First-principles data

crystal & method & remark & result \\
\hline
single Fe_ad on clean NiSi(010) (standard Pnma setting, b shorter than a and c) & transition-state theory on r²SCAN+rVV10 & this method missed its lab check on barriers; probably depends on the cell's size; functionals disagree on its spin; the thin slab distorts; the surface is metastable, as it has a lower form & adatom hop rate per path along the second-easiest diffusion direction at 25 °C 1.4e-16 s⁻¹; adatom hop rate per path along the second-easiest diffusion direction at 100 °C 8.2e-11 s⁻¹; adatom hop rate per path along the second-easiest diffusion direction at 250 °C 0.00031 s⁻¹; adatom hop rate per path along the second-easiest diffusion direction at 400 °C 1.4 s⁻¹ \\
one adsorbed Pt atom on an Mo(100) substrate & transition-state theory on r²SCAN+rVV10 with PBEsol's prefactor & this method missed its lab check on barriers; the slab's magnetism may be an artefact & adatom hop rate per path along the second-easiest diffusion direction at 25 °C 4.7e-07 s⁻¹; adatom hop rate per path along the second-easiest diffusion direction at 100 °C 0.0026 s⁻¹; adatom hop rate per path along the second-easiest diffusion direction at 250 °C 50 s⁻¹; adatom hop rate per path along the second-easiest diffusion direction at 400 °C 12000 s⁻¹ \\
single antimony adatom on a bare NiAl(110) surface & transition-state theory on r²SCAN+rVV10 & this method missed its lab check on barriers & adatom hop rate per path along the second-easiest diffusion direction at 25 °C 89 s⁻¹; adatom hop rate per path along the second-easiest diffusion direction at 100 °C 10000 s⁻¹; adatom hop rate per path along the second-easiest diffusion direction at 250 °C 2.4e+06 s⁻¹; adatom hop rate per path along the second-easiest diffusion direction at 400 °C 4.9e+07 s⁻¹ \\
a single Cl adatom on W(211) & transition-state theory on r²SCAN+rVV10 with PBEsol's prefactor & this method missed its lab check on barriers; the program warned about an electronic state; the slab's magnetism may be an artefact & adatom hop rate per path along the second-easiest diffusion direction at 25 °C 6.6e-06 s⁻¹; adatom hop rate per path along the second-easiest diffusion direction at 100 °C 0.026 s⁻¹; adatom hop rate per path along the second-easiest diffusion direction at 250 °C 320 s⁻¹; adatom hop rate per path along the second-easiest diffusion direction at 400 °C 59000 s⁻¹ \\
a single S adatom on Cu(110) & transition-state theory on RPBE with r²SCAN+rVV10's prefactor & the same calculation in r2SCAN+rVV10 missed its lab check on barriers & adatom hop rate per path along the second-easiest diffusion direction at 25 °C 0.40 s⁻¹; adatom hop rate per path along the second-easiest diffusion direction at 100 °C 150 s⁻¹; adatom hop rate per path along the second-easiest diffusion direction at 250 °C 130000 s⁻¹; adatom hop rate per path along the second-easiest diffusion direction at 400 °C 5.3e+06 s⁻¹ \\
one adsorbed Ti atom on an V(110) substrate & transition-state theory on RPBE with PBEsol's prefactor & the same calculation in r2SCAN+rVV10 missed its lab check on barriers; the slab's magnetism may be an artefact; only a scale, as the barrier is under 3 kT & adatom hop rate per path along the second-easiest diffusion direction at 250 °C 2.5e+11 s⁻¹; adatom hop rate per path along the second-easiest diffusion direction at 400 °C 4.5e+11 s⁻¹ \\
a single Ge adatom on Ge(100)-(2×1), with one H on each dimer atom & transition-state theory on HSE06//r²SCAN+rVV10 & the same calculation in r2SCAN+rVV10 missed its lab check on barriers; the prefactor is assumed, and may be tenfold off & adatom hop rate per path along the second-easiest diffusion direction at 25 °C 8.2e-13 s⁻¹; adatom hop rate per path along the second-easiest diffusion direction at 100 °C 1e-07 s⁻¹; adatom hop rate per path along the second-easiest diffusion direction at 250 °C 0.072 s⁻¹; adatom hop rate per path along the second-easiest diffusion direction at 400 °C 130 s⁻¹ \\
single Al adatom on Si(100)-(2×1), with one OH and one H on each dimer, and every OH on the same side of the row & transition-state theory on HSE06//r²SCAN+rVV10 with r²SCAN+rVV10's prefactor & the same calculation in r2SCAN+rVV10 missed its lab check on barriers; the adatom is only metastable, as it can react with the surface; may depend on the cell and k-mesh & adatom hop rate per path along the second-easiest diffusion direction at 25 °C 59 s⁻¹; adatom hop rate per path along the second-easiest diffusion direction at 100 °C 11000 s⁻¹; adatom hop rate per path along the second-easiest diffusion direction at 250 °C 4.1e+06 s⁻¹; adatom hop rate per path along the second-easiest diffusion direction at 400 °C 1.1e+08 s⁻¹ \\
a single Zn adatom on bare AlN(10-10) & transition-state theory on HSE06//r²SCAN+rVV10 with r²SCAN+rVV10's prefactor & the same calculation in r2SCAN+rVV10 missed its lab check on barriers & adatom hop rate per path along the second-easiest diffusion direction at 25 °C 89 s⁻¹; adatom hop rate per path along the second-easiest diffusion direction at 100 °C 18000 s⁻¹; adatom hop rate per path along the second-easiest diffusion direction at 250 °C 7.5e+06 s⁻¹; adatom hop rate per path along the second-easiest diffusion direction at 400 °C 2.1e+08 s⁻¹ \\
single hydrogen atom supported on bare m-ZrO$_{2}$(-111) & transition-state theory on PBEsol with r²SCAN+rVV10's prefactor & the same calculation in r2SCAN+rVV10 missed its lab check on barriers; it may desorb before it hops; the saddle lies beneath the surface & adatom hop rate per path along the second-easiest diffusion direction at 25 °C 8.6e-18 s⁻¹; adatom hop rate per path along the second-easiest diffusion direction at 100 °C 9.4e-12 s⁻¹; adatom hop rate per path along the second-easiest diffusion direction at 250 °C 7.2e-05 s⁻¹; adatom hop rate per path along the second-easiest diffusion direction at 400 °C 0.46 s⁻¹ \\
single palladium adatom on a bare GaAs(110) surface & transition-state theory on r²SCAN+rVV10 & this method missed its lab check on barriers; it lies within the top layers, so is no ordinary adatom; the saddle lies beneath the surface & adatom hop rate per path along the second-easiest diffusion direction at 25 °C 6.4e-07 s⁻¹; adatom hop rate per path along the second-easiest diffusion direction at 100 °C 0.0031 s⁻¹; adatom hop rate per path along the second-easiest diffusion direction at 250 °C 48 s⁻¹; adatom hop rate per path along the second-easiest diffusion direction at 400 °C 10000 s⁻¹ \\
one N adatom on bare α-quartz SiO$_{2}$(0001) with a siloxane-closed (Si–O–Si) termination & transition-state theory on PBEsol & the same calculation in r2SCAN+rVV10 missed its lab check on barriers; the adatom is metastable, as it's lower once it enters or rearranges the surface; the prefactor is assumed, and may be tenfold off; only a scale, as the barrier is under 3 kT & adatom hop rate per path along the second-easiest diffusion direction at 25 °C 5.1e+12 s⁻¹; adatom hop rate per path along the second-easiest diffusion direction at 100 °C 6.7e+12 s⁻¹; adatom hop rate per path along the second-easiest diffusion direction at 250 °C 9.8e+12 s⁻¹; adatom hop rate per path along the second-easiest diffusion direction at 400 °C 1.3e+13 s⁻¹ \\
one adsorbed Mn atom on an Rh(110) substrate & transition-state theory on PBEsol & the same calculation in r2SCAN+rVV10 missed its lab check on barriers & adatom hop rate per path along the second-easiest diffusion direction at 25 °C 2.1e-11 s⁻¹; adatom hop rate per path along the second-easiest diffusion direction at 100 °C 9.5e-07 s⁻¹; adatom hop rate per path along the second-easiest diffusion direction at 250 °C 0.19 s⁻¹; adatom hop rate per path along the second-easiest diffusion direction at 400 °C 170 s⁻¹ \\